[a learned potential] Hf3Zr3NiTe2 (P-62m), pair: Hf Zr: cost of the cheapest exchange of two atoms by a learned potential = 0.26 eV, height of the lowest other order in a small cell by a learned potential = 28 meV per atom
[a learned potential] Li2NiSi (F-43m), pair: Li Ni: cost of the cheapest exchange of two atoms by a learned potential = -0.28 eV, height of the lowest other order in a small cell by a learned potential = -40 meV per atom
[a learned potential] La2Yb2Sb3 (I213), pair: La Yb: cost of the cheapest exchange of two atoms by a learned potential = -0.29 eV, height of the lowest other order in a small cell by a learned potential = -28 meV per atom
[a learned potential] NiAlSi (F-43m), pair: Al Si: cost of the cheapest exchange of two atoms by a learned potential = 0.40 eV, height of the lowest other order in a small cell by a learned potential = 29 meV per atom
[a learned potential] BaCdIn2Pb (I4mm), pair: Cd In: cost of the cheapest exchange of two atoms by a learned potential = 0.08 eV, height of the lowest other order in a small cell by a learned potential = 4 meV per atom
[a learned potential] SrPd3In2 (P6mm), pair: In Pd: cost of the cheapest exchange of two atoms by a learned potential = 1.40 eV, height of the lowest other order in a small cell by a learned potential = 70 meV per atom
[a learned potential] LiRh2P (Fm-3m), pair: Li P: cost of the cheapest exchange of two atoms by a learned potential = 2.03 eV, height of the lowest other order in a small cell by a learned potential = 50 meV per atom